DFT results

- rock-salt ScSe in Fm-3m, (100) surface, ending in ScSe over ScSe: r2SCAN tensile surface stress averaged over directions 3.3 N/m
- zinc-blende InAs in F-43m, In vacancy, in the growth that favours it most: r2SCAN+rVV10 with HSE06 band edges formation energy with Fermi level in mid gap 2.32 eV
- cubic Tb3Cu3Sb4 in No. 220, tin incorporated on the antimony sublattice, in the growth that favours it most: r2SCAN with HSE06 band edges (remark: further charges may be stable) formation energy with Fermi level in mid gap 0.80 eV
- orthorhombic Ba2CaPd3O6 in No. 69, lanthanum incorporated on the barium sublattice, site 8f at 0.25 0.25 0.25: r2SCAN with HSE06 band edges (remark: further charges may be stable) unpaired electrons (charge +1) 0.00, unpaired electrons (charge 0) 1
- monoclinic barium diazide in No. 11, (001) surface plane, terminated by N over N, N and Ba: r2SCAN tensile surface stress averaged over directions 0.7 N/m
- hexagonal TmMnGe in No. 189, (10-10) surface plane, terminated by Ge over Tm: r2SCAN work function 3.87 eV
- A15 triniobium aluminide, neutral niobium vacancy, Nb-rich: r2SCAN formation energy 2.18 eV
- MnP-type nickel monosilicide, neutral nickel vacancy, Ni-rich: r2SCAN formation energy 2.09 eV
- Cu2HgSiSe2S2 in Fmm2: r2SCAN with HSE06 band edges p type limit above valence band 0.15 eV, n type limit below conduction band 0.44 eV
- trigonal BaZnMnF6 in No. 149, (11-20) surface plane, terminated by F over F and F: r2SCAN+U calculated gap at face 3.57 eV
- orthorhombic TaPtSe5 in No. 63: r2SCAN+rVV10 layer spacing in the crystal 6.35 Å, shortest contact between layers 3.79 Å
- ZrFeSi0.25P0.75 in No. 62, random substitutional alloy: r2SCAN mean sizes of spin moments in atomic spheres (Fe) 2.33 μB